* rhombohedral BaIrCu2 (R-3m, #166): r2SCAN K0 80 GPa
* hexagonal PbHSeBr (P6_3mc, #186): PBEsol K0 16 GPa
* trigonal Fe9Al2Zn (P-3m1, #164): r2SCAN K0 170 GPa
* Cs2BaCd2Se4 (C2/m): PET-OMat-S (machine-learned potential) K0 17 GPa
* cubic TiAg2Al (Fm-3m, #225), lattice parameters set to TiCu2Al values: HSE06 K0 288 GPa
* cubic NbCo3 (Fm-3m, #225), lattice parameters set to NbCu3 values: r2SCAN K0 168 GPa
* trigonal Mo2CoNi2Si4 (P3m1, #156): PBEsol K0 192 GPa
* rhombohedral MnNi6 (R-3m, #166): MACE-MPA-0 (machine-learned potential) K0 182 GPa
* monoclinic BaNaBiS3 (P2_1/m, #11): MACE-MPA-0 (machine-learned potential) K0 33 GPa
* hexagonal CoNi5 (P-62m, #189): SevenNet-0 (machine-learned potential) K0 221 GPa
* Sn3S5Te (P31m): PET-MAD-S 1.6+D3(BJ) (machine-learned potential) K0 32 GPa
* trigonal PdNi2InSb (P3m1, #156): HSE06 K0 133 GPa
* tetragonal lithium orthovanadate (I4/mmm, #139), lattice parameters set to Li3NbO4 values: PET-OMat-S (machine-learned potential) K0 68 GPa
* pyrochlore lead pyrotantalate (Fd-3m, #227): PBEsol K0 167 GPa
* tetragonal ordered LaNiSn0.5Si0.5C (P4mm, #99): PBEsol K0 117 GPa
* monoclinic Ag2ZnSiSeTe3 (Cm, #8): PET-MAD-S 1.6+D3(BJ) (machine-learned potential) K0 50 GPa
* AgCu4Sn (F-43m): LDA K0 152 GPa
* orthorhombic Ta2CuCo3Ni2 (Cmmm, #65): MACE-MPA-0 (machine-learned potential) K0 232 GPa
* orthorhombic NbCr5 (Cmmm, #65): PET-OMat-S (machine-learned potential) K0 206 GPa
* FePdMg2N (P4/mmm): MACE-MPA-0 (machine-learned potential) K0 97 GPa
* K2TeO4 (I4/mmm): SevenNet-0 (machine-learned potential) K0 63 GPa
* rhombohedral Mg4PdHg2 (R-3m, #166): MACE-MPA-0 (machine-learned potential) K0 47 GPa
* Nb6NiAu (Pm-3): SevenNet-l3i5 (machine-learned potential) K0 190 GPa
* tetragonal Tl2MnSiTe4 (I-42m, #121): PBEsol K0 28 GPa